Calculated properties

Co3NiPt4 (Im-3m, no. 229) by PBE → electronic density of states near the Fermi level (within about 0.2 eV) 1.622 states/eV per atom, electron spin polarization in an energy window around EF -83.91 %, largest local magnetic moment (spin contribution) 2.069 μB
ZrTi2CrC4 (C2/m, no. 12) by PET-OMat-S (machine-learned potential) → wavenumber of the lowest-lying optical phonon at the Brillouin zone centre (negative if imaginary) 108.8 1/cm
Rb6MnO4 (P6_3mc, no. 186) by PET-OMat-S (machine-learned potential) (remark: not the ground state) → c44 9.41 GPa, isotropic Poisson ratio (VRH) 0.301, longitudinal wave velocity of the polycrystalline aggregate 3.089 km/s, vt (polycrystal) 1.648 km/s, elastic Debye temperature θD 192.7 K
HfSSe, sheet by HSE03 → ionisation energy 7.08 eV